Calculated properties

## lanthanum metaborate (LaB3O6) [C2]
LAK results
remark: doubtful: it includes the strain energy of another functional's geometry
formation enthalpy: -2.98 eV/atom